First-principles data

DFT (LDA) predicts that MgNi6As2P2 (Amm2) (remark: doubtful: it includes the strain energy of another functional's geometry) has a mixing enthalpy with respect to P-6m2 MgNi6As4 and P-6m2 MgNi6P4 of -14.46 meV per atom.

r2SCAN-L gives MgNi6AsP3 (Amm2) (remark: doubtful: it includes the strain energy of another functional's geometry) a mixing enthalpy with respect to P-6m2 MgNi6As4 and P-6m2 MgNi6P4 of -2.230 meV per atom.